DFT results

1. diamond-cubic Ge, ruthenium at a substitutional site (RuGe), at the measured lattice, charge -1, spin 1/2, about C3v symmetry, nucleus: Ge with 4 Ge at 2.44 to 2.45 Å, 8.08 Å from the atom with the most spin, mean of 3 alike: DD-PBE0 on HSE06 geometries (remark: sensitive to the k-mesh; the isotropic part lacks core polarization) isotropic ⁷³Ge hyperfine coupling a -9.68 MHz, axial ⁷³Ge hyperfine coupling b (A∥ = a + 2b) -0.22 MHz